First-principles data

According to rev-vdW-DF2, Ti(N(CH3)2)2(C2H5)Cl adsorbed on Al-terminated γ-TiAl(110) has a d_min(Ti–Al), adsorbate Ti to surface Al of 2.77 Å, a minimum Ti-Ti bond length between adsorbate and surface of 2.85 Å, a d_min(C–Al), adsorbate C to surface Al of 2.40 Å, a d_min(N–Al), adsorbate N to surface Al of 1.95 Å, a d_min(Cl–Al), adsorbate Cl to surface Al of 2.42 Å and a length of the longest Ti-C bond within the adsorbed species of 2.51 Å.